Calculated properties

According to r²SCAN, Ti₂Si (titanium silicide) (No. 140) has an rms electron velocity at the Fermi level of 3.63 10⁵ m/s, a plasma energy along the a direction of 2.58 eV, a b-axis plasma frequency of 2.58 eV and a c-axis plasma energy ħω_p of 3.90 eV. At the r2SCAN+rVV10 level, Nb4SiTe4 (Pbam) shows a formation energy of -0.71 eV/atom. According to r²SCAN, the (011) surface of Th5As4Se (Immm) has a work function Φ of 3.24 eV. According to r2SCAN+rVV10, Er₂GaS (erbium gallium sulfide) (No. 63) has a formation energy of -1.55 eV/atom. According to full matrix elements in PBEsol, on HSE06's bands, ilmenite-type CaSnO₃ has a hole mobility μh (full matrix elements) of 2 cm²/(V s). At the r2SCAN+rVV10 level, Sr₂PCl (No. 166) shows a magnetic moment of 0.00 μ_B/atom. At the r2SCAN+U level, CrNb(P₂O₇)₂ (No. 1) shows a B0 of 71 GPa. At the r²SCAN level, OsSb₄ (osmium antimonide) (No. 12) shows a lattice thermal conductivity κa at 300 K from r2SCAN BTE calculations of 15.05 W/m·K, a lattice contribution to the thermal conductivity along b at 300 K (Boltzmann transport, r2SCAN meta-GGA) of 19.05 W/m·K, a c-axis lattice thermal conductivity at 300 K from the Boltzmann transport equation with r2SCAN of 12.37 W/m·K, a mean free path above which phonons carry half of the heat at 300 K (Boltzmann transport, r²SCAN) of 94.8 nm, a r2SCAN-BTE orientationally averaged lattice thermal conductivity at 300 K in the isotopically pure limit of 15.89 W/m·K and a 4ph scattering rate Γ_4ph normalised by the total rate for heat-carrying modes at 300 K (BTE with r2SCAN force constants) of 4.2 %. According to r²SCAN, the (100) surface plane of ordered Sn₀.₅Ge₀.₂₅Si₀.₂₅ (No. 122) has a surface formation energy of 0.88 J/m^2. At the r²SCAN level, intermetallic MnCo₅Ga₂ (No. 123) shows a G-modulus of 95 GPa and an E-modulus of 243 GPa. At the BSE on r2SCAN level, BiInS (bismuth indium sulfide) (No. 12) shows a sulfur K-edge XANES linear dichroic signal of 0.18 Mb and a Bethe-Salpeter exciton binding energy Eb of the first S 1s absorption peak of -0.6 eV. At the isotropic Eliashberg theory in r2SCAN level, Nb5Al2C3 (R-3m) shows a Tc from the isotropic Eliashberg equations using r2SCAN with any SOC correction applied of 0.2 K. According to r²SCAN, Sr₂ZnOsO₆ (strontium zinc osmium oxide) (No. 14) has a largest atomic magnetic moment of 0.90 μ_B, a magnetization of 0.19 T, a magnitude of the spin polarisation P at the Fermi energy of 100 % and a ferromagnetic stabilization energy relative to the lowest competing magnetic order of 14 meV per magnetic atom. At the DD-r2SCANH with spin-orbit coupling level, Ga₂Sn₂S₅ (gallium tin sulfide) (No. 33) shows a DD-r²SCANH direct–fundamental gap difference Eg,dir − Eg of 0.09 eV. At the HSE level, RhSbTe (No. 198) shows a calculated smallest valence-to-conduction band separation at the same k-point of 1.00 eV. According to r2SCAN+rVV10, Al₂Se₃ (aluminum selenide) (No. 9) has a magnetic moment of 0.00 μ_B/atom. According to r²SCAN, NbPtGe (Pnma) has a calculated density of 12.45 g/cm3, a ΔE vs. competing phases of -9 meV per atom, an E_coh of 5.91 eV/atom and an electronic DOS g(EF) of 0.53 per eV per atom. According to r²SCAN, the (120) surface plane of SrMg₂Ga₂N₄ (strontium magnesium gallium nitride) (No. 83) (remark: may be polar) has a surface formation energy of 1.41 J/m^2. According to HSE, ScAlCO (No. 166) (temperature: 300, grain: 20) has a phonon thermal conductivity along c at 300 K from Boltzmann transport calculations with the HSE06 hybrid functional of 17.68 W/m·K. According to r²SCAN, Zn4B6O12Se (I-43m) has a B0 of 191 GPa. At the r²SCAN level, intermetallic Fe₃Co₂ (No. 166) shows a magnetic moment of 2.43 μ_B/atom. At the Boltzmann equation in r2SCAN level, La6Ge3N2 (I4/mmm) (remark: without scattering by electrons; metallic, and in good metals electrons carry most of the heat; the lattice part leaves out scattering by electrons, so may be too high) shows a κL,max/κL,min (r2SCAN, 300 K) of 1.55, a lowest directional κL at 300 K (r2SCAN) of 1.16 W/m·K and a Tr(κL)/3 at 300 K from DFT (r2SCAN) and the Boltzmann transport equation of 1.59 W/m·K. According to r2SCAN+D4, the (0001) surface plane of As₂Te₂S (No. 166) has a surface formation energy of 0.14 J/m^2. According to r2SCAN+rVV10, MgCdSi2As4 (I-4) has a calculated density of 4.37 g/cm3, a ΔE vs. competing phases of -1 meV per atom and an E_coh of 3.43 eV/atom.